crystal  case  method  remark  result
aminated (001) surface of monoclinic HfO2 with bridging NH2 and OH densities of 3.8 and 3.8 nm⁻², respectively  reaction [C4H9S]* + HfCl4 → Cl* + [C4H9S]HfCl3 at a full inhibitor layer of butanethiol (bound by BuSH + NH2* → C4H9S* + NH3; 3.8 per nm²), less one molecule per cell,, 1.06 nm² cell  ωB97M-V//r²SCAN+rVV10  not checked against measurements; the slab has a lower form  reaction energy including product desorption, relative to the separated reactants 0.67 eV
bare TiN(100)  reaction RuO4 → RuO3* + O* at a full inhibitor layer of 3-hexyne (bound by hexyne → C6H9* + ½ H2; 2.8 per nm²), less one molecule per cell,, 1.78 nm² cell  optB88-vdW//r²SCAN+rVV10  not checked against measurements; its electronic state is in doubt; other bonds change too  ΔE_r for forming the adsorbed products from the non-interacting reactants -7.49 eV